DFT results

Formula  System  Theory  Remark  Equilibrium charge state for EF = E_VBM of a-In3GaZn2O8 [e]  Stable charge q with the Fermi energy at the amorphous In3GaZn2O8 conduction-band edge [e]
O interstitial near the amorphous Al2O3/amorphous In3GaZn2O8 interface  2.3 Å into a-Al2O3 from interface 1, q = +2: 2 O neighbours, q = -2: 1 Al + 1 In + 1 Zn neighbours  TASK  one site in one model; shallow levels aren't counted; the defect moves or rebonds away from this site; its depth differs with its charge  1  -2